First-principles data

DFT-r2SCAN gives AgMgZnGaS₄ in I4̄, #82 a conduction-band effective mass of 0.22 m₀.